Calculated properties

calcium nickel phosphide CaNi2P4 (Fddd, orthorhombic), (010) surface plane, 11.5 Å film by optPBE-vdW -> workfunction 4.13 eV
ZnAl (P4/nmm), (100) surface, 4.2 Å film by r2SCAN -> workfunction 4.18 eV
BaLaPd2Ga2 (P-3m1), (11-20) surface, 9.0 Å film by BEEF-vdW -> workfunction 3.23 eV
ZnIn2S4, Pb substituting for In (4-fold site) in a sheet, 1 in 8 by r2SCAN+rVV10 (remark: doubtful) -> workfunction 5.91 eV
(010) ordered Hf0.25Ti1.75N surface (Imm2, orthorhombic), 6.9 Å film by HSE06 -> workfunction 3.57 eV
Fe2CoB2 (P4/mbm), (101) surface, 5.0 Å film by PBEsol -> workfunction 4.61 eV
gold tin arsenide AuSnAs, film with its surfaces parallel to the (11-20) planes, about 8 Å thick (on the ordered crystal's own axes) by r2SCAN -> workfunction 4.65 eV
V11Pt (Immm), (001) surface, 18.7 Å film by r2SCAN+SOC -> workfunction 4.79 eV
ReMoS3Te (Pmn2_1, orthorhombic), atomically thin sheet, 2 layers by vdW-DF-cx (remark: doubtful) -> workfunction 4.35 eV
zirconium aluminum arsenide Zr6AlAs2, film with its surfaces parallel to the (10-10) planes, about 13 Å thick (on the ordered crystal's own axes), with Ti for the outermost Zr by PBEsol -> workfunction 3.65 eV
PtCuAl4 (C2/m), (001) surface, 14.1 Å film by HSE06 -> workfunction 4.47 eV
PtGaAl4 (I41/amd), (110) surface, 10.5 Å film by r2SCAN -> workfunction 4.56 eV
(110) full-Heusler InCu2Mn surface, 4.3 Å film by HSE06 -> workfunction 4.25 eV
ScHf5C6, (010) film, about 10 Å thick ({110} on the underlying cubic axes) by PBEsol -> workfunction 3.75 eV
AuCu4 intermetallic (I4/mmm, tetragonal), (110) surface plane, 7.7 Å film by r2SCAN -> workfunction 4.78 eV
NbGeTe4 (Cmc2_1, orthorhombic), atomically thin sheet, 1 layer by r2SCAN+D3(BJ) -> workfunction 4.48 eV